First-principles data

1. hydroxylated α-cristobalite SiO2(101) (single silanols, 4.9 OH/nm²), band of the Si-O stretch of OH bonded to Si (mixed with the bend of OH bonded to Si; motion of the slab's own bonds; 6 modes per cell) at the reacting site before the step O-H* + Mo(NtBu)2(NMe2)2 → O-Mo(NtBu)2(NMe2)* + HNMe2, cell covering 1.6 square nanometres: r2SCAN+rVV10 mean length of the stretching bonds 1.630 Å, Cartesian force constant between the bond's two atoms (along the bond) 26.3 eV/Å², share of the named motion in the band 54 %